aluminum-doped GeO2 with a dopant concentration of 10^18.3 cm⁻³, grown at 1000 °C with anion share 0.9 and a hydrogen partial pressure of 10^−0.5 bar; r²SCAN (remark: hydrogen from H2 or its compound with the anion, whichever gives it the lower chemical potential); EF at 300 K 0.105 eV; acceptor level above the valence band maximum 0.112 eV; log10 of the solid solubility limit in atoms/cm³ 20.22; chemical-potential supersaturation -0.989 eV
cubic GaN doped with magnesium to a concentration of 10^15 cm⁻³ and annealed at 975 °C after growth at 1020 °C, anion share 1 and a hydrogen pressure of 10^0 bar; r²SCAN (remark: hydrogen from H2 or its compound with the anion, whichever gives it the lower chemical potential); EF at 300 K 0.297 eV; acceptor level above the valence band maximum 0.127 eV
ZnO doped to 10^17 cm⁻³ with silver and grown at 900 °C with the anion chemical potential a fraction 1 of the way from the anion-poor to the anion-rich limit; r²SCAN; EF at 300 K 0.339 eV; acceptor level above the valence band maximum 0.533 eV; log10 of the solid solubility limit in atoms/cm³ 18.62; chemical-potential supersaturation -0.450 eV